compound  system  theory  remark  calculated mean energy of the majority-spin In s level in the gap above the valence band edge [eV]  calculated minimum energy of the majority-spin In s impurity band in the band gap, measured from the valence-band edge [eV]  calculated E_top of the majority-spin In s gap level − E_VBM [eV]  occupation of the In s level in the gap, majority spin [%]  localisation on In of the majority-spin In s defect level in the gap [%]
In-substituted cubic ZnS (F-43m) ([In] = 1.6×10²¹ cm⁻³, 6.25% of Zn sites)  regularly spaced neutral dopants, constrained to the pristine r2SCAN cell, no SO coupling  LAK on r2SCAN geometries  not checked against measurements  2.68  2.47  2.72  100  43